Calculations on rhombohedral Hf₂CO in R3m (using the Hf₂CN cell parameters) with r2SCAN meta-GGA yield a ρ0λ along c of 18.25 10⁻¹⁶ Ω m².
Calculations on trigonal BaSi₂ in P3̄m1 (using the CaSi₂ cell parameters) with GGA-PBEsol yield a ρ0λ along c of 23.60 10⁻¹⁶ Ω m².
Calculations on cubic AlTi₃C in Pm3̄m (-1.5% isotropic strain within the (001) plane) with r2SCAN meta-GGA yield a ρ0λ along c of 14.14 10⁻¹⁶ Ω m², an E_strained − E_unstrained of 8.040 meV per atom and an average of the two in-plane principal stresses (tension taken as positive) of -6.102 GPa.
Calculations on tetragonal NiHf₂ in I4/mcm with GGA-PBEsol yield a ρ0λ along c of 19.91 10⁻¹⁶ Ω m².
Calculations on CaGaN in P4/nmm with r2SCAN meta-GGA yield a ρ0λ along c of 105.8 10⁻¹⁶ Ω m².
Calculations on tetragonal NbRuN in P4/nmm with r2SCAN meta-GGA yield a ρ0λ along c of 29.02 10⁻¹⁶ Ω m².
With GGA-PBEsol, we obtain for HfZr2C3 in I4/mmm a ρ0λ along c of 33.38 10⁻¹⁶ Ω m².
Calculations on rutile IrO₂ with r2SCAN meta-GGA yield a ρ0λ along c of 16.12 10⁻¹⁶ Ω m².
With DFT-LDA, we obtain for tetragonal MoGeSi in I4mm a ρ0λ along c of 42.05 10⁻¹⁶ Ω m².
Calculations on tetragonal Mo₂Zr₂CN in I4̄m2 (using the Ti₂Mo₂CN cell parameters) with GGA-PBEsol yield a ρ0λ along c of 14.61 10⁻¹⁶ Ω m².
Calculations on TiWGe2 in P4mm with r2SCAN meta-GGA (remark: doubtful) yield a ρ0λ along c of 28.42 10⁻¹⁶ Ω m².
With r2SCAN meta-GGA, we obtain for rhombohedral Y₂B in R3̄m a ρ0λ along c of 18.75 10⁻¹⁶ Ω m².